Calculated properties

As measured, MgO (Fm-3m) has an electron affinity of 1 eV.
Task: estimate the HSEsol result for the (001) surface of MgO (space group Fm-3m) (8.5 Å film).
Answer: electron affinity 1.50 eV

Task: estimate the HSE06@PBE result for the (11-20) surface of MgCdSSe (space group P3m1) (6.3 Å film).
Answer: electron affinity 3.50 eV

Task: estimate the HSE06@PBE result for the (110) surface of chalcopyrite AgGaS2 (space group I-42d) (4.0 Å film).
Answer: electron affinity 3.53 eV

Task: estimate the PBE result for the (100) surface of LiInO2 (space group I41/amd) (4.3 Å film).
Answer: electron affinity 3.66 eV